{"formula": "ordered Cd₀.₈Hg₀.₂Te", "sg": "No. 119", "xc": "PET-OMat-S (machine-learned potential)", "elastic stiffness constant C44 [GPa]": 18.36, "polycrystalline Poisson's ratio ν (Hill average)": 0.332, "longitudinal wave speed cL in a polycrystal [km/s]": 2.935, "polycrystalline transverse sound velocity [km/s]": 1.472, "elastic Debye temperature θD [K]": 148.2}
{"formula": "HfIr2Zn", "sg": "P4/mmm", "xc": "PET-MAD-S 1.6 (machine-learned potential)", "elastic stiffness constant C44 [GPa]": 97.88, "polycrystalline Poisson's ratio ν (Hill average)": 0.332, "longitudinal wave speed cL in a polycrystal [km/s]": 4.392, "polycrystalline transverse sound velocity [km/s]": 2.205, "elastic Debye temperature θD [K]": 296.8}